Simulation summary

DFT-r2SCAN gives La6BiSe5 (C2/m) an a of 7.592 angstrom, a unit-cell edge length b of 13.16 angstrom and a c-axis lattice parameter of 7.612 angstrom.